Computed values

Within rev-vdW-DF2 on r²SCAN+rVV10 geometries, the reaction Si-O + HCl → Si-Cl + H-O of one molecule with one Si-O bond in SiO<sub>2</sub> with an amorphous structure (at one 1.63 Å bond picked for a low product, with the attacked Si bonded to 4 O, and the leaving O to 2 Si at an angle of 143° to the bond) (remark: barely checked against measurements; a learned potential made the glass; probably about 0.2 eV too low, to judge by coupled cluster on molecules) is found to have a reaction barrier measured from the free molecule and the empty glass of 0.91 eV and a barrier height from the molecule's lowest-energy configuration adjacent to the bond of 1.34 eV.

Within r²SCAN+rVV10, the reaction [C6H4N3]* + MoO2Cl2 → Cl* + [C6H4N3]MoO2Cl at a full inhibitor layer of benzotriazole (bound by benzotriazole + NH2* → C6H4N3* + NH3; 3.4 per nm²) on a-Si<sub>3</sub>N<sub>4</sub> with 4.3 NH<sub>2</sub>/nm² and 4.3 NH/nm² (1.16 nm² cell) (remark: not checked against measurements; an unconfirmed saddle; its edge-sharing tetrahedra may be unusually reactive; one patch of a glass that a learned potential made; the slab has a lower form) is found to have a ΔE<sub>TS</sub> (vs. separated reactants) of 0.74 eV and an energy barrier with respect to the adsorbed state of 1.55 eV.